DFT results

Bi2CdS4 (space group C2/m) by r2SCAN+rVV10 → bulk over shear modulus 2.32, longitudinal sound speed 3.20 km/s, transverse sound speed 1.67 km/s, mean sound speed 1.87 km/s, Debye temperature 192 K, minimum lattice thermal conductivity 0.43 W/(m K)
Br6Eu4O (space group P6_3mc) by r2SCAN+rVV10 → bulk over shear modulus 2.42, longitudinal sound speed 3.13 km/s, transverse sound speed 1.61 km/s, mean sound speed 1.81 km/s, Debye temperature 178 K, minimum lattice thermal conductivity 0.39 W/(m K)
C7H7IN2O3 (space group P-1) by r2SCAN+rVV10 → bulk over shear modulus 2.26, longitudinal sound speed 3.27 km/s, transverse sound speed 1.72 km/s, mean sound speed 1.93 km/s, Debye temperature 260 K, minimum lattice thermal conductivity 0.77 W/(m K)
iron phosphorus trisulfide (space group C2/m) by r2SCAN+rVV10 → bulk over shear modulus 1.70, longitudinal sound speed 4.57 km/s, transverse sound speed 2.62 km/s, mean sound speed 2.92 km/s, Debye temperature 323 K, minimum lattice thermal conductivity 0.76 W/(m K)